tetragonal Ga$_7$Se$_{10}$ in I$\bar{4}$ by r2SCAN+rVV10 -> magnetic moment per atom 0.00 μB per atom
orthorhombic Nd$_2$Ir$_2$O$_7$ in Imm2, spin-paired calculation by r2SCAN -> average volume per atom 12.7 Å3/atom
TiWO5 in Pnma by r2SCAN+U -> magnetic moment per atom 0.00 μB per atom
monoclinic Sc$_2$Te$_3$ in P2$_1$/m by r2SCAN+rVV10 -> G-modulus 23 GPa, Young's modulus 57 GPa
monoclinic VSbO$_5$ in C2/c by r2SCAN+U -> average volume per atom 14.4 Å3/atom
triclinic MgNi$_8$Zn$_{11}$Ge$_4$ in P1 by r2SCAN+rVV10 -> G-modulus 51 GPa, Young's modulus 136 GPa
RhBi3 in Pnma by r2SCAN+rVV10 -> G-modulus 18 GPa, Young's modulus 48 GPa
trigonal AcO in P3m1 by r2SCAN+rVV10 -> maximum local magnetic moment 0.11 μ_B, magnetisation μ$_{0M}$ 0.00 T, absolute value of the spin polarization at E$_F$ 10 %